With GGA-PBE, we obtain for neutral H at an interstitial site in orthorhombic Zr2CSi (Pmc21, no. 26) (32 atoms/cell) a density of states within about 0.4 eV of the Fermi energy of 0.317 states/eV per atom.
With MACE-MPA-0 (machine-learned potential), we obtain for K substituting for Rb (site 2 of 3) in Rb3CuO2 (P21/c) (1 in 12) a substitution energy E_sub of -0.07 eV.
Calculations on neutral H at an interstitial site in quartz-type germanium dioxide (27 atoms/cell) with DFT-LDA yield a calculated largest energy gap near the Fermi level of 2.878 eV and a calculated gap between the highest occupied and lowest unoccupied levels of 0.000 eV. Experiment gives undoped GeO2 (hexagonal, quartz type, P3121) a band gap of 6.6 eV.
With revPBE, we obtain for cubic cobalt (Co) (Fm-3m, no. 225) a total magnetic moment per atom of 1.65 μ_B/atom. Experiment gives it a saturation moment per atom of 1.7 μB (fcc, bulk phase value).
With GGA-PBE, we obtain for orthorhombic Y3Sb2As (Immm, no. 71) a heat of formation of -1.28 eV atom⁻¹.
With DFT-LDA, we obtain for the (11-20) surface of SiTiN2 (R-3m) (5.6 Å film) a work function of 4.38 eV.
Calculations on a N dopant on an O site in B1 strontium oxide (1 out of 16) with DFT-LDA yield a lattice parameter along the a axis of 5.069 Å, a ⟨dNN⟩ (dopant site, 6-fold coordination) of 2.563 Å and a ΔV/V (per-atom volumes) of 0.577 %.
Calculations on monoclinic TaNbN (Cm, no. 8) with GGA-PBE yield a lattice parameter along the a axis of 5.313 Å, a cell length b of 9.203 Å and a length of lattice vector c of 4.974 Å.
With GGA-PBE, we obtain for tetragonal YScN2 (P4/mmm, no. 123) a bulk modulus of 175 GPa.
With PBEsol+D3, we obtain for a sheet of β-GaS (P63/mmc) (1 layer) an electron effective mass of 0.50 m_0.
With DFT-LDA, we obtain for orthorhombic TiGeO4 (Immm, no. 71) an average volume per atom of 11.1 A^3/atom.
With GGA-PBE, we obtain for rhombohedral In3Ga2PAs4(11-20) (R3m, no. 160) (t_film = 8.4 Å) an average distance from each atom to its closest neighbor of 2.522 Å, a slab thickness between the outermost nuclei of 7.161 Å and a min. internuclear distance of 2.466 Å.
With HSE06@PBE, we obtain for a 2D sheet of rhombohedral In2TeSe (R3m, no. 160) (2-layer) (remark: doubtful) an electron affinity (EA) of 4.09 eV.
Calculations on tetragonal WMoO6 (P4mm, no. 99) (-1.6% biaxial strain in the (001) plane) with GGA-PBEsol yield a lattice parameter along the a axis of 5.219 Å and a length of lattice vector c of 4.034 Å.
Calculations on the (010) facet of orthorhombic nickel monosilicide (NiSi) (Pmmn, no. 59) (t_film = 9.8 Å) with GGA-PBEsol yield a specific surface energy of 1.92 J m-2.
Calculations on CsAgF3 perovskite with SCAN yield a calculated band gap of 0.00 eV.